Q: What does r2SCAN+rVV10 give for the reaction O-H* + MoF6 → O-MoF5* + HF on amorphous Ta2O5 with 4.7 OH per nm² (1.27 nm² cell) (remark: this method missed its lab check on barriers; a lower path may exist; a proton moves first, over the path's highest saddle; one patch of a glass that a learned potential made; the slab has a lower form)?
A: The transition-state energy of a proton's move on adsorption (relative to the separated reactants) is -0.89 eV.